First-principles data

Task: estimate the TASK result for In2O5Ti in Pnma, No. 62.
Answer: theoretical offset of the lowest direct gap above the band gap from the TASK meta-GGA 0.02 eV

Task: estimate the TASK result for Ag2ZnSnS4 in I-42m.
Answer: theoretical offset of the lowest direct gap above the band gap from the TASK meta-GGA 0.00 eV